First-principles data

Calculations on TiPtAl in P6₃/mmc, #194 with DFT (r2SCAN) yield a Θ_CW of 2.9 K. Calculations on Rb₃MnO₃ in P2₁/c, #14 with DFT (r2SCAN) yield a Θ_CW of -180 K. With DFT (r2SCAN), we obtain for Sr₂FeOsO₆ in Fm3̄m, #225 a Θ_CW of -451 K. With DFT (r2SCAN), we obtain for AgCu3Mn4O12 in Im-3 a Θ_CW of -80 K. With DFT (r2SCAN), we obtain for ZrFeRhSi₂ in I4̄m2, #119 (remark: The state that began with all its spins parallel has lost its moments, and lies 14 meV per spin above this order in r2SCAN, which is far less than parallel spins do in the model. So its spins don't follow the model, and none of these values can be relied on) a Θ_CW of -570 K. Calculations on YFe₂Ga₂B in P4/mmm, #123 with DFT (r2SCAN) (remark: With all its spins parallel, the crystal lies 59 meV per spin above this order in r2SCAN, which is far more than in the model. So its spins don't follow the model, and none of these values can be relied on) yield a Θ_CW of 67 K. Calculations on Ti₅Ga₃Al in P6₃/mcm, #193 with DFT (r2SCAN) yield a Θ_CW of 63 K. With DFT (r2SCAN), we obtain for CoNiZn₄ in Cmmm, #65 (remark: The state that began with all its spins parallel has lost its moments, and lies 2.5 meV per spin above this order in r2SCAN, which is far less than parallel spins do in the model. So its spins don't follow the model, and none of these values can be relied on) a Θ_CW of 22 K. With DFT (r2SCAN), we obtain for ZrMn₄Si₂ in P4₂/mnm, #136 a Θ_CW of -1420 K. With DFT (r2SCAN), we obtain for V₃Zn₄ in P6₃/m, #176 (remark: The state that began with all its spins parallel has moments of quite other sizes, and lies 44 meV per spin above this order in r2SCAN, which is far less than in the model. So its spins don't follow the model, and none of these values can be relied on) a Θ_CW of -1410 K. Calculations on NbCoRhZn in F4̄3m, #216 with DFT (r2SCAN) yield a Θ_CW of -69 K. Calculations on VOTe in Pmmn, #59 with DFT (r2SCAN) yield a Θ_CW of 201 K. Calculations on Ba₂Mn₂S₅ in C2/m, #12 with DFT (r2SCAN) yield a Θ_CW of -240 K. Calculations on EuHCl (europium hydride chloride) in P4/nmm, #129 with r²SCAN+U yield a Θ_CW of -5.0 K. Calculations on TaVMn₄ in F4̄3m, #216 with DFT (r2SCAN) yield a Θ_CW of -1950 K. Calculations on EuYb₂SbBr₃ in P4/mmm, #123 with r²SCAN+U yield a Θ_CW of -16 K. Calculations on RbGdCdTe₃ in Cmcm, #63 with r²SCAN+rVV10 yield a Θ_CW of -5.8 K. With DFT (r2SCAN), we obtain for BiNi₂SnO₆ in R3, #146 a Θ_CW of -157 K. Calculations on EuCu₂SiS₄ in I4̄2m, #121 with r²SCAN+U yield a Θ_CW of -4.1 K. Calculations on Cr₂NiRu in P4/mmm, #123 with DFT (r2SCAN) yield a Θ_CW of -513 K and a velocity of the slowest spin waves of 100 km s⁻¹. With r²SCAN+U, we obtain for KEuPSe₄ in Pnma, #62 a Θ_CW of 1.2 K. With DFT (r2SCAN), we obtain for Mg₃GeN in Pm3̄m, #221 a Θ_CW of 68 K. With r²SCAN+U, we obtain for CsRbEu₂Sb₂ in P4mm, #99 a Θ_CW of -13 K. With DFT (r2SCAN), we obtain for HfMnSb in Pnma a Θ_CW of -100 K.